[hybrid DFT (HSE06)] missing O atom near the interface of amorphous SiO₂ with amorphous InGaZnO₄, 3.2 Å from interface 1 in a-SiO₂, coordinated by 2 Si (remark: one site in one model; one charge is only metastable; includes a wider rearrangement of the stack; not converged with the cell's size; this method missed its lab check; includes rebonding): configuration-coordinate difference ΔQ between the +2 and +1 charge states = 26.5 amu^½ Å
[ωB97M-V//ωB97X-D3(BJ)] OH⁻ + PO fragmentation channel of gas-phase PO(OH)⁻ (remark: not checked against measurements): ΔE_diss(0 K) = 3.34 eV
[DFT (r2SCAN)] fcc Rh(111) / 4 atomic planes of Mo2N (fcc metal with ordered N in half of its octahedral holes)(001) / fcc Rh(111) junction, layers named in order from the bottom, domain matching 15:5:15 in surface cells, strain within 2.5%, close-packed rows offset in azimuth by 4° then 4° relative to the preceding layer, one lead twinned relative to the other (remark: an idealized interface): Bader charge transfer per unit area, bottom Rh (positive when this Rh donates electrons) = -2.5 e/nm², net charge per unit area of the Mo₂N from Bader analysis = 5.1 e/nm², Q_Bader/A of the upper Rh = -2.5 e/nm²
[r²SCAN ΔSCF on r²SCAN+rVV10 geometries] pristine Cu(111), C atom (bonded to H and 2 C, and to Cu of the surface; one of 2 alike) of intact adsorbed MgCp2, adsorption density 1.14 nm⁻² (remark: its lab check passed, but had no case like this; partly dissociated, with a bond stretched by over 18%; at best metastable, as a reacted form is lower): carbon 1s electron binding energy below the Fermi level after calibration against a single experimental peak = 283.77 eV
[LC-ωPBE-D3(BJ)/SMD//B3LYP-D4 with no outer waters] formation of [Hg(C₃H₄N₂)(H₂O)₅]²⁺ from [Hg(H₂O)₆]²⁺ and C₃H₄N₂ in aqueous solution with release of H₂O, ligand, in any protonation state: pyrazole (remark: the same calculation in ωB97M-V/SMD missed its lab check; the method's mean absolute error on like measurements is 8.8 log units): base-10 logarithm of the binding constant K at 25 °C = 6.3
[r²SCAN+rVV10] clean Ge(001)-(2×1) surface, reaction GeH4(g) → GeH3* + H* (dissociative adsorption; GeH3 goes to the Sn atom and H to the Ge atom) at neighbouring atoms of two dimers in one row (bare Ge and bare Sn), surface cell area 2.56 nm² (remark: not checked against measurements): adsorption energy before reaction (negative if bound) = -0.39 eV, reaction energy relative to the separated reactants = -1.14 eV
[ωB97X-D3(BJ)] gaseous HfCp2F2, name: bis(cyclopentadienyl)difluorohafnium: shortest center-to-ligand Hf-C distance = 2.507 Å, longest centre–ligand distance r_max(Hf–C) = 2.526 Å, r(Hf-F) (center to ligand) = 1.947 Å, cyclopentadienyl–hafnium–cyclopentadienyl angle = 130 deg, angle between the Hf–Cp centroid vector and the Hf–F bond = 106 deg, ∠F–Hf–F = 100 deg
[scalar-relativistic Hartree-Fock] isolated system of one neutral phosphorus atom and one neutral tin atom, lowest state found, E(AB) − E(A) − E(B) (remark: not checked against measurements): E_int at R = 1.2 Å = 54.14 eV, E_int at R = 1.3 Å = 36.79 eV, E_int at R = 1.4 Å = 24.78 eV, E_int at R = 1.5 Å = 16.33 eV, E_int at R = 1.6 Å = 10.40 eV, E_int at R = 1.8 Å = 3.608 eV
[PBE0-D3(BJ)//ωB97X-D3(BJ)] gas-phase ligand exchange Ir(MeCp)(chd) + AlCl3 → Ir(chd)Cl + Al(MeCp)Cl2, chd: 1,3-cyclohexadiene (remark: not checked against measurements): ΔH_r(T = 298 K) = 144.1 kJ mol⁻¹
[RPBE//rev-vdW-DF2] reaction Co(Me-amd)2* + H* → Co(Me-amd)* + HMe-amd* on Si-terminated CoSi2(111), HMe-amd: N,N'-dimethylacetamidine, Me-amd: N,N'-dimethylacetamidinate (remark: this method puts whole depositions too far uphill): reaction energy at infinite separation of the adsorbed species = -1.32 eV
[a collision-limit estimate on PBE0-D3(BJ)] gas-phase reaction Ti(C5Me5)(NH2)3 → Ti(C5Me5)(NH2)2 + NH2 (remark: not checked against measurements): log₁₀ of the upper-bound high-pressure-limit rate coefficient in s⁻¹ at 200 °C = -15.5, log₁₀ of the upper-bound high-pressure-limit rate coefficient in s⁻¹ at 300 °C = -9.5, log₁₀ of the upper-bound high-pressure-limit rate coefficient in s⁻¹ at 400 °C = -5.4
[DFT (PBEsol)] NiAl (Pm3̄m), step running parallel to [011] on Al-terminated (100) terraces, unreconstructed, one layer high, from the vicinal (2 -1 1) surface with terraces 4.0 Å wide, third lowest-energy edge termination in PBEsol at midway chemical potentials, whose least coordinated atom is Al with 4 neighbours, with 1 more Al atom per period than the crystal and its terraces would have, for the Ni atom with 11 neighbours within 2.98 Å: displacement Δz from the ideal bulk site along the outward normal of the vicinal surface = -0.12 Å, mean bond-length relaxation (d − d_bulk)/d_bulk = -1.5 %, ε_d − E_F (occupied states only) = -2.47 eV